Calculated properties

According to r2SCAN meta-GGA, the (01-18) facet of rhombohedral TiSnS2 in No. 166 has an E_vac − EF of 4.58 eV.

At the r2SCAN+rVV10 level, monoclinic Co3PtTe8 in No. 12 shows an elastic shear modulus of 23 GPa and a tensile modulus of 61 GPa.

According to r2SCAN+rVV10, Ga2AlTe3 in C2/m has a formation enthalpy of -0.42 eV atom⁻¹.

At the r2SCANh level, Ag2InBSe4 in I-4 shows a formation enthalpy of -0.36 eV atom⁻¹.

At the an optimally tuned hybrid (PBE-based, with a spin-orbit correction) level, monoclinic SrBi2O4 in No. 12 shows a calculated Eg,dir − Eg,fund (OT hybrid functional) of 0.10 eV.

According to r2SCAN meta-GGA, PbCd2O4 in Pbam has a cell volume per atom of 13.4 Å^3/atom.

According to r2SCAN+U+rVV10, triclinic CuNbO3F in No. 2 has a maximum on-site magnetic moment of 0.73 μB, a μ_0M_s of 0.00 T and an energy of the lowest non-ferromagnetic order relative to the ferromagnetic state of -2 meV per magnetic atom.

At the r2SCAN meta-GGA level, cubic Rh6In2Si in No. 225 shows a cell volume per atom of 15.6 Å^3/atom.